DFT results

hexagonal niobium nitride (space group P-62m) | vdW-DF-cx | DOS within ~0.2 eV of EF: 0.143 states/eV per atom
hexagonal Hf1 N4 Nb3 (space group P-6m2), on the lattice of HfZr3N4 | DFT-LDA | DOS within ~0.2 eV of EF: 0.338 states/eV per atom
AlB2-type scandium diboride (space group P6/mmm) | WC | DOS within ~0.2 eV of EF: 0.307 states/eV per atom | average electron speed at the Fermi level: 6.032 10⁵ m/s
tetragonal Ge2 Ti1 V1 (space group P4/mmm) | GGA-PBE | DOS within ~0.2 eV of EF: 0.846 states/eV per atom | average electron speed at the Fermi level: 2.472 10⁵ m/s
tetragonal C2 Hf1 Ti1 (space group I41/amd) | r²SCAN | DOS within ~0.2 eV of EF: 0.126 states/eV per atom | arithmetic mean of the Voigt and Reuss shear moduli: 186.0 GPa | Young's modulus (Voigt–Reuss–Hill average): 446.5 GPa | elastic stiffness coefficient c11: 508.4 GPa | elastic stiffness coefficient c12: 113.5 GPa | elastic stiffness coefficient c13: 120.0 GPa
cubic Ba1 Hg1 (space group Pm-3m) | DFT-LDA | DOS within ~0.2 eV of EF: 0.675 states/eV per atom | average electron speed at the Fermi level: 6.997 10⁵ m/s
tetragonal N1 Nb1 Ta1 (space group P4/nmm) | WC | DOS within ~0.2 eV of EF: 0.552 states/eV per atom
hexagonal La1 Pd2 (space group P6/mmm) | GGA-PBE | DOS within ~0.2 eV of EF: 0.619 states/eV per atom | average electron speed at the Fermi level: 4.288 10⁵ m/s
AuIn2 (space group Fm-3m) | GGA-PBE | DOS within ~0.2 eV of EF: 0.349 states/eV per atom | average electron speed at the Fermi level: 11.33 10⁵ m/s
diamond-cubic Ge (space group Fd-3m), +1.5% biaxial strain in the (001) plane, other dimensions held | PW91 (remark: doubtful) | DOS within ~0.2 eV of EF: 0.039 states/eV per atom
tetragonal Ge4 V1 W1 (space group P4/mmm) | GGA-PBE | DOS within ~0.2 eV of EF: 0.393 states/eV per atom
cubic Cu1 Mo3 (space group Pm-3m) | GGA-PBEsol | DOS within ~0.2 eV of EF: 0.577 states/eV per atom | average electron speed at the Fermi level: 6.255 10⁵ m/s | arithmetic mean of the Voigt and Reuss shear moduli: 83.51 GPa | Young's modulus (Voigt–Reuss–Hill average): 225.5 GPa | elastic stiffness coefficient c11: 293.3 GPa | elastic stiffness coefficient c12: 229.9 GPa
tetragonal C1 Ca1 Ga1 (space group P4/nmm) | GGA-PBEsol | DOS within ~0.2 eV of EF: 0.770 states/eV per atom | isotropically averaged Drude plasma energy: 4.137 eV | Drude plasma frequency for light polarized in the basal plane: 4.895 eV | Drude plasma energy ħω_p along the c axis: 1.845 eV | (ρλ)_avg over directions: 11.62 10⁻¹⁶ Ω m² | ρλ perpendicular to the c-axis: 8.509 10⁻¹⁶ Ω m²
hexagonal close-packed magnesium | r²SCAN | DOS within ~0.2 eV of EF: 0.337 states/eV per atom | average electron speed at the Fermi level: 10.10 10⁵ m/s | isotropically averaged Drude plasma energy: 7.347 eV | Drude plasma frequency for light polarized in the basal plane: 7.150 eV | Drude plasma energy ħω_p along the c axis: 7.725 eV | (ρλ)_avg over directions: 10.63 10⁻¹⁶ Ω m²
B2 osmium monosilicide | WC | DOS within ~0.2 eV of EF: 0.133 states/eV per atom
rhombohedral Mo1 N1 W1 (space group R3m), on the lattice of TaMoN | r²SCAN | DOS within ~0.2 eV of EF: 0.548 states/eV per atom | average electron speed at the Fermi level: 3.802 10⁵ m/s | isotropically averaged Drude plasma energy: 4.305 eV | Drude plasma frequency for light polarized in the basal plane: 4.623 eV | Drude plasma energy ħω_p along the c axis: 3.586 eV | (ρλ)_avg over directions: 11.73 10⁻¹⁶ Ω m²